Computed values

- rocksalt rubidium chloride (space group #225): PBE Hill-averaged shear modulus GH 7.67 GPa, polycrystalline Young's modulus (Hill) 19.51 GPa, c11 31.80 GPa, c12 5.42 GPa, c44 5.25 GPa, ω_max(Γ) of the simulation cell 116.0 cm⁻¹; vs measured: shear modulus 7.4 GPa (polycrystal, 298 K), Young's modulus 19 GPa (polycrystal, 298 K), C11 36.4 GPa (rocksalt), C12 6.2 GPa (single crystal, 300 K), C44 4.7 GPa (single crystal, 300 K)
- NaCl-type scandium monophosphide: r²SCAN mean density of states in a window of roughly ±0.2 eV centred on EF 0.105 states/eV per atom